First-principles data

[DFT-HSE06] Li₂PbSiO₄ (space group I4̄2m): calculated bandgap energy = 4.4 eV
[DFT-HSE06] LaThN₂Br (space group C2/m): calculated bandgap energy = 2.5 eV
[DFT-r2SCAN] Lu₆YOs₃ (space group P6₃mc): calculated bandgap energy = 0.0 eV
[r²SCAN+rVV10] NaPbBiSe₃ (space group Pm): density = 6.85 g/cc, cohesive energy = 3.26 eV/atom
[r²SCAN+rVV10] MoAl₄ (space group Cm): mean atomic volume = 16 Å³/atom
[r²SCAN+rVV10] Li₂Bi (space group Cmcm): E_f = -0.5 eV/atom
[DFT-r2SCAN] CaRh₂O₄ (space group Pmmn): E_f = -1.6 eV/atom
[DFT-r2SCAN] LiRh₆B₄ (space group P6̄m2): density = 9.27 g/cc, formation energy ΔEcp relative to the most competing phases = 161 meV atom⁻¹, cohesive energy = 5.63 eV/atom, DOS at the Fermi level = 0.46 per eV per atom
[DFT-r2SCAN] LiIn₄F₅ (space group I4/m): net magnetization = 0.0 Bohr magnetons per atom
[r²SCAN, from the Fermi surface] Hf₂NbSb (space group I4̄): ⟨ωp⟩ = 1.72 eV
[DFT-HSE06] K₃In₂As₃ (space group Cmce): calculated minimum vertical gap between the valence and conduction bands = 1.44 eV
[DFT-r2SCAN] Na3MoO3F3 (space group R3): density = 3.42 g/cc, formation energy ΔEcp relative to the most competing phases = -22 meV atom⁻¹, cohesive energy = 4.64 eV/atom